Computed values

dissociative (e,2e) ionization of gas-phase Nb(SH)3 to SH⁺ and neutral Nb(SH)2 | PBE0-D3(BJ)//ωB97X-D3(BJ) (remark: not checked against measurements; the neutral has a lower form) | thermochemical onset at 0 K: 13.89 eV
gas-phase dissociative ionization e⁻ + MePO3H2 → CH2P(O)(OH)2⁺ (rearranged) + H + 2 e⁻, parent molecule: methylphosphonic acid | r2SCAN-D4//ωB97X-D3(BJ) (remark: not checked against measurements) | thermochemical onset at 0 K: 12.51 eV